Task: estimate the revPBE result for RuN (space group P-62m, hexagonal) (on the lattice of TaN).
Answer: magnetization M 0.2 μ_B/atom

Task: estimate the HSE06@PBE result for InGa2AlO6 (space group R3, rhombohedral) (+3% uniaxial strain along [0001]).
Answer: computed band gap 4.2 eV